Computed values

crystal, space group, functional, direct absorption edge (α = 1 μm⁻¹) [eV], computed onset energy in excess of the band gap Eg [eV], direct absorption edge (α = 10 μm⁻¹) [eV], optical absorption coefficient for vertical transitions at a wavelength of 589 nm [per μm], photovoltaic efficiency limit of a 0.5 μm film from direct optical transitions [%]
C6H5Ag2BrO5S, P2_1/c, r2SCAN+rVV10 shifted to the HSE06 gap, 3.66, 0.12, 3.94, 0.00, 0.7